YRhGa (010) surface (space group Pnma, no. 62), 4.3-Å-thick slab by HISS (remark: doubtful: it includes the strain energy of another functional's geometry) → specific surface energy 1.5 J/m^2
Ca2CdO3 (space group P-3m1), (10-10) surface, 5.9 Å film by LDA (remark: doubtful: it includes the strain energy of another functional's geometry) → specific surface energy 1.7 J/m^2
YScAsTe (11-20) surface (space group R3m, no. 160), 10.0-Å-thick slab by r2SCAN+D3(BJ)-ATM → specific surface energy 1.2 J/m^2
Ni5Al (10-10) surface (space group P-62m, no. 189), 11.2-Å-thick slab by HISS (remark: doubtful: it includes the strain energy of another functional's geometry) → specific surface energy 1.2 J/m^2